With PET-OMat-S (machine-learned potential), we obtain for Be3S4Te2Zn3 [P3m1, #156] a mean atomic volume of 20.1 Å³ per atom.

With r2SCAN, we obtain for V4TaC5 [I4/m] a mean atomic volume of 9.4 Å³ per atom.

Calculations on InNbO8P2 [C2/m, #12] with r2SCAN yield a mean atomic volume of 15.6 Å³ per atom.

Calculations on NiAuPd3In [P-6m2] with PBEsol yield a mean atomic volume of 15.3 Å³ per atom.